Calculated properties

PBE0-D3(BJ) predicts that gaseous Hf(NHtBu)(OMe)3 has a d(Hf-N), centre to ligand of 2.037 Å, a d(Hf-O), centre to ligand of 1.920 Å, a partial charge on the central Hf from IAO population analysis of 1.52 e and a Bader charge of the central Hf atom of 2.63 e.
RPBE gives Ir self-diffusion in bulk fcc Ir (remark: the same calculation in r2SCAN missed its lab check) an energy of formation of an Ir vacancy of 1.58 eV and an Ir self-interstitial formation energy of 8.62 eV.
HSE06 ΔSCF on r2SCAN+rVV10 geometries predicts that a C atom (in CH3; bonded to 3 H, and to Al of the surface) of reacted SiMe3(OH) (split into C2H7OSi (on Al and O) and CH3 (on Al)) on bare, unpassivated (0001) surface of the α polymorph of Al2O3 (coverage 0.73 per nm²) (remark: its lab check passed, but had no case like this; other products may be lower) has a C 1s binding energy (referenced to the vacuum level of the adsorbate-free surface, calibrated to one measured line) of 288.16 eV.
r2SCAN ΔSCF on r2SCAN+rVV10 geometries gives a C atom (in C4H12N, which has no bond to the surface; bonded to 2 H and 2 C; one of 2 alike) of reacted BuNH2 (turned into C4H12N (with H from the slab, with no bond to the surface)) on OH-terminated anatase TiO2(001) (4.7 terminal OH nm⁻²) (coverage 0.78 per nm²) (remark: not checked against measurements; the real surface's full reconstruction is left out; other products may be lower) a core-level C 1s binding-energy shift (relative to C bonded to 2 H and 2 C in gaseous BuNH2, 1.52 and 1.52 Å from its heavy neighbours) of 0.04 eV, an initial-state part of the C 1s shift (relative to C bonded to 2 H and 2 C in gaseous BuNH2, 1.52 and 1.52 Å from its heavy neighbours) of 1.04 eV and a final-state (screening) part of the C 1s shift (relative to C bonded to 2 H and 2 C in gaseous BuNH2, 1.52 and 1.52 Å from its heavy neighbours) of -1.00 eV.
r2SCAN ΔSCF gives a Zn atom (with a share of the trapped electrons; neighbours O at 1.96, 1.98 and 2.03 Å; nearest metal Ga at 2.52 Å; 1.53 Å from the defect) at an O vacancy (charge 0; the missing O was bonded to 1 Ga and 3 Zn; nearest metals Zn at 1.5 Å, Ga at 1.5 Å, Zn at 2.0 Å, Zn at 2.3 Å and Zn at 3.4 Å) in amorphous In-Ga-Zn oxide (In:Ga:Zn = 1:3:6) (remark: not checked against measurements; a learned potential made the glass) a Zn 2p core-level binding energy shift relative to the Zn average in the defect-free film of -0.08 eV.
ωB97M-V//ωB97X-D3(BJ) gives gaseous TaCpCl4 (name: tetrachloro(cyclopentadienyl)tantalum) (remark: not checked against measurements) a vertical IE of 10.03 eV, an AIE of 9.24 eV, a VEA of 2.17 eV, an adiabatic EA of 2.44 eV and a vertical photodetachment energy of the anion of 2.61 eV.
rev-vdW-DF2 on r2SCAN+rVV10 geometries gives single Cu atom on freestanding pristine monolayer 1T-HfSe2 (remark: the same calculation in r2SCAN+rVV10 missed its lab check) an adsorption energy at the most stable site, relative to the isolated atom (positive = bound) of 2.54 eV.
r2SCAN+rVV10 predicts that a C atom (in a molecule with no bond to the surface; bonded to 2 H, C and Si) of intact adsorbed (3-aminopropyl)triethoxysilane on low-cristobalite SiO2 (101) facet terminated by single silanols at 4.9/nm² (coverage 0.61 per nm²) has a length of the C–H bond of 1.10 Å, a d(C–C) of 1.54 Å, a length of the C–Si bond of 1.86 Å and a vertical distance above the highest heavy atom of the adsorbate-free surface of 2.7 Å.
HSE06 predicts that monoclinic LaNiGa [P21/c] (r2SCAN structure, axes a < b < c) has a ratio λ/⟨σ⟩ of mean free path to direction-averaged conductivity (constant λ) of 34.1 ×10⁻¹⁶ Ω m².
a collision-limit estimate on r2SCAN-D4//PBE0-D3(BJ) gives the gas-phase reaction SnCl3(OMe) → SnCl3 + OMe (remark: not checked against measurements) a log₁₀ of the upper-bound high-pressure-limit rate coefficient in s⁻¹ at 200 °C of -11.4, a log₁₀ of the upper-bound high-pressure-limit rate coefficient in s⁻¹ at 300 °C of -6.2 and a log₁₀ of the upper-bound high-pressure-limit rate coefficient in s⁻¹ at 400 °C of -2.5.
CCSD(T)//PBE0-D3(BJ) gives the gas-phase reaction SiMe2(NMe2)2 + NH3 → SiMe(NH2)(NMe2)2 + CH4 a heat of reaction at 298 K (ΔH, negative if exothermic) of -67.8 kJ/mol.
r2SCAN on HSE06 geometries gives a Ta interstitial (Ta_i) in beta-Si3N4 (charge +1, spin 1, about S6 symmetry, nucleus: N with 3 Si at 1.73 to 1.74 Å, 3.29 Å from the atom with the most spin, mean of 6 alike) (remark: in a test radical the isotropic part was over 25% off the all-electron value) an isotropic part of the nitrogen-14 hyperfine tensor of 2.17 MHz and a ¹⁴N anisotropic hyperfine constant b (A∥ = a + 2b) of 0.54 MHz.
LAK on r2SCAN geometries gives an O atom (of a hydroxyl; neighbours Zn at 2.20 Å (which has 6 O), In at 2.22 Å (5 O), Zn at 2.30 Å (4 O), In at 2.53 Å (5 O); H at 0.984 Å; 0.98 Å from the defect) at interstitial H (charge -1; as a hydroxyl; nearest metals Zn at 2.2 Å, Zn at 2.7 Å, In at 2.7 Å, Zn at 2.7 Å and Zn at 2.8 Å) in amorphous In-Ga-Zn oxide (In:Ga:Zn = 1:1:4) (remark: such values missed their lab check; a learned potential made the glass; it may ionize in a larger cell; metals trap two of the electrons, and in HSE06 such forms are almost never as stable as charge +1) a C_Q(¹⁷O) of -4.94 MHz and an asymmetry η_Q of the quadrupole coupling tensor of 0.35.
HSE06-D3(BJ)//r2SCAN+rVV10 with a ωB97M-V cluster correction gives the reaction P(SiH3)3(g) → P(SiH3)2* + SiH3* (dissociative adsorption) at two bonded surface atoms (bare Ge and bare Ge) on otherwise H-terminated Ge(110) (1.36 nm² cell) (remark: r2SCAN+rVV10 missed its lab check on barriers) an E_a (relative to the adsorbed state) of 0.51 eV, an energy of the transition state above the separated reactants of -0.62 eV, an energy barrier of the reverse step of 1.16 eV and an energetic span of the reaction path (largest rise from any state to a later one) of 0.51 eV.
HSE06 gives the Al-O pair (Al_Ga–O_i) in monoclinic InGaZnO4 [P2/m] (Ga and Zn ordered in rows, charge +1, spin 1/2, about Cs symmetry, nucleus: O with 1 O at 1.31 Å and 2 In at 2.27 Å, part of the defect, 1.31 Å from the atom with the most spin) a net p-electron spin within the atom's projector augmented-wave sphere of 0.359 electrons.
RPBE//rev-vdW-DF2 predicts that HCN adsorbed on N-terminated ε-TaN(10-11) (remark: the same calculation in rev-vdW-DF2 missed its lab check) has an adsorption energy ΔE_ads (exothermic negative) of -2.44 eV and a formation energy relative to CH4(g), NH3(g) and H2(g) of 0.76 eV.
HSE06 on r2SCAN geometries predicts that an O atom (bonded to 4 In; 3.19 Å from the defect) at interstitial H (charge -1; as a hydroxyl; nearest metals In at 2.5 Å, In at 2.6 Å, In at 2.6 Å, In at 2.7 Å and In at 3.0 Å) in amorphous In-Zn mixed oxide with a molar In-to-Zn ratio of 5:1 (remark: such values missed their lab check; a learned potential made the glass; it may ionize in a larger cell; metals trap two of the electrons, and in HSE06 such forms are almost never as stable as charge +1; includes a lasting rearrangement of the glass) has a C_Q(¹⁷O) of 2.62 MHz.
B3LYP-D4/C-PCM predicts that transition state 2 for aqueous-phase rupture of the Zr–O bond by HF plus H3O⁺ in a Zr(OH)2F-OZr(OH)3 cluster representing ZrO2 (3 further explicit waters, etchant at 1 mol/L, its parts already together, a path on which the metal first binds the new group; at this point: 2 H transfers) has an internuclear distance of the scissile Zr–O bond to the leaving group of 1.959 Å and an unsigned wavenumber of the imaginary mode of 398 cm^-1.
transition-state theory on optB88-vdW//r2SCAN+rVV10 predicts that the reaction Ta(NMe2)5 → Ta(NMe2)4* + NMe2* (Ta(NMe2)5 = pentakis(dimethylamido)tantalum) at a full inhibitor layer of acetylacetone (enol) (bound by Hacac → C5H7O2* + ½ H2; 2.7 per nm²), less one molecule per cell, on clean Cu(111) (1.48 nm² cell, gas at 10 Pa) (remark: not checked against measurements; an unconfirmed saddle; the inhibitors move aside, over an unknown barrier; the product can fall back, so it assumes a further step that takes 1 s; with estimated vibrations) has a log10 of the site-normalized net reaction rate in s⁻¹ at 150 °C, with competing channels neglected of -20.2, a log10 of the site-normalized net reaction rate in s⁻¹ at 250 °C, with competing channels neglected of -19.2 and a log10 of the site-normalized net reaction rate in s⁻¹ at 350 °C, with competing channels neglected of -18.5.
LAK on r2SCAN geometries predicts that an O atom (bonded to 4 Zn at 1.93 to 1.99 Å) in amorphous In-Zn oxide (In:Zn = 1:5) (defect-free, quenched sample 2) (remark: such values missed their lab check; a learned potential made the glass) has a C_Q(¹⁷O) of 1.51 MHz.
r2SCAN+rVV10 with HSE06 band edges predicts that Te-site B (B_Te) in tellurantimony (Sb2Te3) (on the 6c site with 3 Sb neighbours at a mean 3.00 Å, in the growth that favours it most, with chemical potentials relative to the elements of 0 eV for B and -0.22 eV for Te) (remark: an unsure finite-size correction; not checked against measurements) has an E_form at the VBM (q = -2) of 3.14 eV, an E_form at the VBM (q = -3) of 3.50 eV and a ΔH_f (E_F = E_VBM + E_g/2) of 2.71 eV.
RPBE on rescaled rev-vdW-DF2 geometries predicts that a single gallium solute atom on a substitutional site 3.0 Å below the (10-10) surface of ruthenium (remark: the same calculation in rev-vdW-DF2 missed its lab check on pure metals) has a substitutional impurity formation energy (μ_Ga set by gaseous GaH3 minus 3/2 H2, μ_Ru by bulk solid Ru) of -1.06 eV and an energy of segregation from the corresponding site 4.6 Å deep to this site (negative if favorable) of 0.11 eV.
r2SCAN+rVV10 gives a Fe interstitial (Fe_i) in orthorhombic GeAsSe [Pnna] (remark: this charge state isn't settled) a nearest-neighbour distance d_NN of Fe (neighbour: Se), charge +2 of 2.48 Å, a nearest-neighbour distance d_NN of Fe (neighbour: Se), charge +1 of 2.44 Å, a nearest-neighbour distance d_NN of Fe (neighbour: Ge), charge 0 of 2.30 Å, a nearest-neighbour distance d_NN of Fe (neighbour: Ge), charge -1 of 2.26 Å and a nearest-neighbour distance d_NN of Fe (neighbour: Ge), charge -3 of 2.27 Å.
ωB97M-V//PBE0-D3(BJ) gives the gas-phase reaction GaCl2(hmds) → GaCl2 + hmds (hmds: bis(trimethylsilyl)amido) (remark: not checked against measurements) a bond dissociation enthalpy at 298 K of 383.1 kJ/mol, a Gibbs free energy of reaction at 298 K and 1 bar of 321 kJ/mol, a Gibbs free energy of reaction at 500 K and 1 bar of 277 kJ/mol and a Gibbs free energy of reaction at 700 K and 1 bar of 233 kJ/mol.
r2SCAN predicts that the (110) surface of TiSi2 [Fddd] (C54 structure, axes b < a < c, 16.5 Å slab, relaxed in the 1×1 cell, cut between atomic planes 0.72 Å apart, with Si outermost on both sides) (remark: r2SCAN probably overstates the clean faces' magnetism) has a work function of 4.36 eV. As measured, TiSi2 (Fddd) has a work function of 4 eV.
r2SCAN predicts that an In atom (bonded to 4 O; 3.82 Å from the defect) at an O vacancy (charge 0; the missing O was bonded to 2 In and 1 Ga; nearest metals Ga at 1.5 Å, In at 1.8 Å, Zn at 3.2 Å, In at 3.3 Å and Zn at 3.4 Å) in amorphous 5:1:6 indium-gallium-zinc oxide (remark: not checked against measurements; a learned potential made the glass; includes a lasting rearrangement of the glass; with the core hole its sign may differ) has an initial-state In 1s core-level binding energy shift relative to the In average in the defect-free film of 0.43 eV and a change in the atom's initial-state In 1s binding energy on introducing the defect of -0.15 eV.
PBEsol + Kubo-Greenwood predicts that amorphous W48Si12N40 (melt-quenched, atoms at rest) (remark: the same calculation in r2SCAN missed its lab check on glasses; a learned potential made the glass) has a residual dc resistivity of 245 μΩ·cm.
ωB97M-V//r2SCAN+rVV10 predicts that the reaction Hf(NMe2)4 → HfC8H24N4(H)* (in which the surface's O-H bond parts, with what it took from the surface in brackets; Hf(NMe2)4 = tetrakis(dimethylamido)hafnium) at a full inhibitor layer of trimethoxy(phenyl)silane (bound by SiPh(OMe)3 + H* → SiC8H11O2* + CH4O; 2.5 per nm²), less one molecule per cell, on a-HfO2 slab with 6.7 surface OH per nm² (1.19 nm² cell) (remark: not checked against measurements; a product has no bond to the surface, and might desorb; one patch of a glass that a learned potential made; the reference layer relaxed to a lower form) has a reaction energy with the products still adsorbed, referenced to the separated reactants of -0.63 eV.
rev-vdW-DF2 predicts that scission of surface-bound Ni(CO)2 into surface-bound Ni(CO) and CO on the Ni/Si termination of NiSi(111) (remark: this method missed its lab check; no saddle was found on the path) has an energy barrier of the proposed pathway from the adsorbed reactant of 0.11 eV.
r2SCAN+rVV10 predicts that α-PbO2-type TiO2 with 2 Sn substituted for Ti per 8 formula units (one quasi-random cell, stress-free, space group Pc) (remark: not checked against measurements; the α-PbO2-type cell's phonons weren't tested) has an average bond length d_av of Ti of 1.939 Å, an effective coordination number (ECoN) of Ti of 5.4, an average bond length d_av of Sn of 2.046 Å and an effective coordination number (ECoN) of Sn of 5.9.
HISS gives Cl on O's site in amorphous In-Ga-Zn oxide (In:Ga:Zn = 2:1:2) (remark: a learned potential made the glass; not checked against measurements) a site-to-site standard deviation of the oxygen vacancy filling energy (from ½Cl2, charge 0 → +1, E_F at the conduction band minimum) of 0.41 eV and a site-to-site standard deviation of the oxygen vacancy filling energy (from ½Cl2, charge +2 → +1, E_F at the conduction band minimum) of 0.60 eV.
HSE06 ΔSCF on r2SCAN+rVV10 geometries predicts that a B atom (in B2H5; bonded to 4 H and B) of the adsorbed product of the step Si-H* + B2H6 → Si-B2H5* + H2 on Si(100)-(2×1), with one H on each dimer atom (coverage 0.85 per nm²) (remark: its lab check passed, but had no case like this; the product may have lower forms; less sure, as electrons probably drifted into a level that the hole pulls down) has a B 1s binding energy (referenced to the vacuum level of the adsorbate-free surface, calibrated to one measured line) of 194.69 eV.